Q: What does DFT (PBEsol) give for a kink in a step parallel to the [11̄1] direction on the (110) facet of ruthenium monoaluminide (space group Pm3̄m, #221) (unreconstructed stepped (10 7 2̄) surface, kink–kink distance 12.0 Å, terrace width 8.9 Å, kink deficient in aluminum by 0.5 atoms with respect to bulk and terrace stoichiometry, the Ru atom having 11 neighbours inside 3.09 Å)?
A: The displacement u_⊥ from the bulk lattice site (normal to the vicinal plane, positive outwards) is 0.09 Å, the average bond length change relative to bulk is 0.1 % and the centre of gravity of the occupied d states referenced to the Fermi energy is -2.05 eV.

Q: What does DFT (r2SCAN) give for the (0 1 0) zirconium oxide surface (space group P2₁/c, #14) (baddeleyite-type, axes a < b < c with β = 99°, slab thickness 15.7 Å, relaxed in a 1×1 surface supercell, cleavage between planes spaced 0.08 Å, O outermost top and bottom, for the terminating O) (remark: may depend on the slab's thickness; the slab may have begun to change phase, so it may depend on the thickness)?
A: The outward displacement from the ideal bulk position is -0.38 Å, the lateral displacement relative to the bulk-terminated position is 0.30 Å, the net Bader charge is -1.24 e and the d_min(O-Zr) is 1.982 Å.

Q: What does DFT (r2SCAN) give for the (0001) titanium diboride surface (space group P6/mmm, #191) (outermost titanium atom on the Ti-terminated face of a relaxed 16.1 Å AlB₂-type slab, 1×1 surface unit cell, cut between layers 1.61 Å apart, back face B-terminated) (remark: r2SCAN probably overstates the clean faces' magnetism)?
A: The outward displacement from the ideal bulk position is -0.07 Å, the lateral displacement relative to the bulk-terminated position is 0.00 Å, the net Bader charge is 0.98 e, the d_min(Ti-B) is 2.318 Å and the atomic moment μ_at is 0.57 μ_B.

Q: What does DFT (r2SCAN) give for the (1 1 1) zirconium mononitride surface (space group Fm3̄m, #225) (asymmetric 15.9 Å slab cleaved across an interlayer gap of 1.32 Å to expose nitrogen and zirconium faces, positions optimized in the 1×1 cell, zirconium face, Zr atom nearest the vacuum) (remark: r2SCAN probably overstates the clean faces' magnetism)?
A: The outward displacement from the ideal bulk position is -0.04 Å, the lateral displacement relative to the bulk-terminated position is 0.00 Å, the net Bader charge is 0.99 e, the d_min(Zr-N) is 2.268 Å and the atomic moment μ_at is 0.26 μ_B.

Q: What does DFT (r2SCAN) give for the (0 0 1) titania surface (space group I4₁/amd, #141) (anatase structure, 19.2 Å slab, relaxed in the 1×1 cell, cut between atomic planes 1.58 Å apart, with O outermost on both sides, for the outermost O atom)?
A: The outward displacement from the ideal bulk position is 0.09 Å, the lateral displacement relative to the bulk-terminated position is 0.19 Å, the net Bader charge is -1.09 e and the d_min(O-Ti) is 1.737 Å.

Q: What does DFT (r2SCAN) give for the (3 1 1) ruthenium metal surface (space group Fm3̄m, #225) (slab t = 16.0 Å, (1×1) relaxed, layer spacing at cut d = 1.14 Å, Ru site 0.99 Å below top atom) (remark: r2SCAN probably overstates the clean faces' magnetism)?
A: The outward displacement from the ideal bulk position is 0.00 Å, the lateral displacement relative to the bulk-terminated position is 0.03 Å, the net Bader charge is -0.01 e and the nearest-neighbor Ru-Ru distance is 2.574 Å.

Task: estimate the DFT (r2SCAN) result for the (110) surface of ZnTe (space group F-43m) (19.5 Å slab, relaxed in the 1×1 cell, cut between atomic planes 2.16 Å apart, with Zn and Te outermost on both sides, for the Zn atom 2.25 Å below the outermost atom).
Answer: outward displacement from the ideal bulk position 0.11 Å, lateral displacement relative to the bulk-terminated position 0.04 Å, net Bader charge 0.58 e and d_min(Zn-Te) 2.633 Å

Task: estimate the DFT (r2SCAN) result for the (0 0 1) bismuth oxyselenide surface (space group I4/mmm, #139) (anti-ThCr2Si2-type structure, 18.4 Å slab, relaxed in the 1×1 cell, a cut that shares one atomic plane's atoms between the two sides, with O outermost on both sides, for the outermost O atom) (remark: the clean faces are a reconstruction, which may need heat to form; may depend on the slab's thickness).
Answer: outward displacement from the ideal bulk position -0.47 Å, lateral displacement relative to the bulk-terminated position 0.83 Å, net Bader charge -1.18 e and d_min(O-Bi) 2.191 Å

Task: estimate the DFT (PBEsol) result for a single B-step kink (close-packed step, triangular microfacet) on (111) of cobalt metal (space group Fm3̄m, #225) (for the cobalt atom having 6 neighbors in a 2.94 Å radius, on the unreconstructed high-index (9 11 5) face with one kink every 6.1 Å and 7.1 Å wide terraces).
Answer: displacement u_⊥ from the bulk lattice site (normal to the vicinal plane, positive outwards) -0.15 Å, average bond length change relative to bulk -2.9 %, centre of gravity of the occupied d states referenced to the Fermi energy -2.04 eV and atomic moment μ_at 1.87 μ_B

Task: estimate the DFT (PBEsol) result for a kink in the B step (close-packed, with a triangular microfacet) on the (111) surface of Al (space group Fm-3m) (unreconstructed, from the vicinal (9 11 5) surface with kinks 7.1 Å apart and terraces 8.2 Å wide, mean over the Al atoms with 11 neighbours within 3.41 Å).
Answer: displacement u_⊥ from the bulk lattice site (normal to the vicinal plane, positive outwards) 0.07 Å and average bond length change relative to bulk 0.2 %

Task: estimate the DFT (r2SCAN) result for the (11-21) surface of Si3N4 (space group P63/m) (β-Si3N4-type structure, 13.8 Å slab, relaxed in the 1×1 cell, a corrugated cut whose sides interlock by 0.52 Å, with Si outermost on both sides, for the N atom 0.57 Å below the outermost atom) (remark: a lower structure may be missing; may depend on the slab's thickness).
Answer: outward displacement from the ideal bulk position -0.06 Å, lateral displacement relative to the bulk-terminated position 0.30 Å, net Bader charge -2.26 e and d_min(N-Si) 1.687 Å

Q: What does DFT (r2SCAN) give for the (10-10) surface of GaP (space group P63mc) (wurtzite structure, 20.0 Å slab, relaxed in the 1×1 cell, cut between atomic planes 2.22 Å apart, with Ga and P outermost on both sides, for the Ga atom 0.67 Å below the outermost atom)?
A: The outward displacement from the ideal bulk position is -0.47 Å, the lateral displacement relative to the bulk-terminated position is 0.33 Å, the net Bader charge is 0.82 e and the d_min(Ga-P) is 2.243 Å.

Task: estimate the DFT (r2SCAN) result for the (0001) surface of Ga2O3 (space group R-3c) (corundum-type structure, 17.9 Å slab, relaxed in the 1×1 cell, cut between atomic planes 0.60 Å apart, with Ga outermost on both sides, for the Ga atom 0.99 Å below the outermost atom).
Answer: outward displacement from the ideal bulk position -0.05 Å, lateral displacement relative to the bulk-terminated position 0.00 Å, net Bader charge 1.98 e and d_min(Ga-O) 1.892 Å

Task: estimate the DFT (r2SCAN) result for the (3 1 1) cerium(IV) oxide surface (space group Fm3̄m, #225) (C1-type slab 16.4 Å thick relaxed in 1×1, split between atomic planes 0.82 Å apart, O-terminated on both faces, the O lying 2.44 Å below the topmost atom) (remark: the clean faces are a reconstruction, which may need heat to form).
Answer: outward displacement from the ideal bulk position -0.15 Å, lateral displacement relative to the bulk-terminated position 0.10 Å, net Bader charge -1.16 e and d_min(O-Ce) 2.213 Å

Q: What does DFT (r2SCAN) give for the (0001) surface of PtCoO2 (space group R-3m) (delafossite structure, 17.8 Å slab, relaxed in the 1×1 cell, cut between atomic planes 2.00 Å apart, with O outermost on one side and Pt on the other, on the side cut with Pt outermost, for the O atom 2.14 Å below the outermost atom) (remark: r2SCAN probably overstates the clean faces' magnetism)?
A: The outward displacement from the ideal bulk position is 0.00 Å, the lateral displacement relative to the bulk-terminated position is 0.01 Å, the net Bader charge is -0.93 e, the d_min(O-Co) is 1.888 Å and the atomic moment μ_at is 0.11 μ_B.

Task: estimate the DFT (PBEsol) result for a kink in a step parallel to the [11̄0] direction on the (110) facet of iridium (space group Fm3̄m, #225) (for the iridium atom having 10 neighbors in a 3.25 Å radius, on the unreconstructed high-index (15 17 3̄) face with one kink every 8.1 Å and 10.2 Å wide terraces).
Answer: displacement u_⊥ from the bulk lattice site (normal to the vicinal plane, positive outwards) 0.03 Å, average bond length change relative to bulk -0.4 % and centre of gravity of the occupied d states referenced to the Fermi energy -3.43 eV

Q: What does DFT (PBEsol) give for a kink in the close-packed A ledge with a square microfacet on the (111) surface plane of metallic rhodium (space group Fm3̄m, #225) (for the rhodium atom coordinated by 6 atoms within 3.20 Å, (15 13 23) vicinal face without reconstruction, 12.0 Å kink spacing, 8.7 Å terrace width)?
A: The displacement u_⊥ from the bulk lattice site (normal to the vicinal plane, positive outwards) is -0.15 Å, the average bond length change relative to bulk is -2.8 % and the centre of gravity of the occupied d states referenced to the Fermi energy is -2.21 eV.

Q: What does DFT (r2SCAN) give for the (1 0 0) rhodium monosilicide surface (space group P2₁3, #198) (B20 structure, 18.7 Å slab, relaxed in the 1×1 cell, cut between atomic planes 1.43 Å apart, with Rh and Si outermost on both sides, for the outermost Rh atom)?
A: The outward displacement from the ideal bulk position is -0.13 Å, the lateral displacement relative to the bulk-terminated position is 0.09 Å, the net Bader charge is -0.88 e and the d_min(Rh-Si) is 2.398 Å.

Q: What does DFT (r2SCAN) give for the (310) surface of Si (space group Fd-3m) (18.1 Å slab, relaxed in the 1×1 cell, a cut that shares one atomic plane's atoms between the two sides, for the outermost Si atom)?
A: The outward displacement from the ideal bulk position is -0.17 Å, the lateral displacement relative to the bulk-terminated position is 0.58 Å, the net Bader charge is 0.34 e and the nearest-neighbor Si-Si distance is 2.309 Å.

Task: estimate the DFT (PBEsol) result for the [11̄0] step on the (110) surface of moly disilicide (C11b structure, unreconstructed single-layer step on the vicinal (3 3 2̄) surface, 11.7 Å terraces, second-lowest-energy edge termination (PBEsol, midway chemical potentials), least-coordinated atom Si with 5 neighbours, stoichiometric, averaged over Si atoms with 8 neighbours within 3.13 Å).
Answer: displacement u_⊥ from the bulk lattice site (normal to the vicinal plane, positive outwards) -0.04 Å and average bond length change relative to bulk -0.5 %

Task: estimate the DFT (r2SCAN) result for the (1 0 0) hafnium dioxide surface (space group P4₂/nmc, #137) (tetragonal structure, 17.9 Å slab, relaxed in the 1×1 cell, cut between atomic planes 1.79 Å apart, with Hf and O outermost on both sides, for the Hf atom 0.37 Å below the outermost atom) (remark: may depend on the slab's thickness).
Answer: outward displacement from the ideal bulk position -0.17 Å, lateral displacement relative to the bulk-terminated position 0.85 Å, net Bader charge 2.61 e and d_min(Hf-O) 2.011 Å

Task: estimate the DFT (r2SCAN) result for the (111) surface of MgO (space group Fm-3m) (17.0 Å slab, relaxed in the 1×1 cell, cut between atomic planes 1.21 Å apart, with O outermost on one side and Mg on the other, on the side cut with O outermost, for the O atom 2.18 Å below the outermost atom) (remark: may depend on the slab's thickness).
Answer: outward displacement from the ideal bulk position -0.05 Å, lateral displacement relative to the bulk-terminated position 0.00 Å, net Bader charge -1.61 e, d_min(O-Mg) 2.067 Å and atomic moment μ_at 0.09 μ_B

Task: estimate the DFT (r2SCAN) result for the (0001) surface of GeTe (space group R3m) (polar rhombohedral structure, 18.4 Å slab, relaxed in the 1×1 cell, cut between atomic planes 2.24 Å apart, with Ge outermost on one side and Te on the other, on the side cut with Te outermost, for the outermost Te atom) (remark: may depend on the slab's thickness).
Answer: outward displacement from the ideal bulk position 0.11 Å, lateral displacement relative to the bulk-terminated position 0.00 Å, net Bader charge -0.35 e and d_min(Te-Ge) 2.794 Å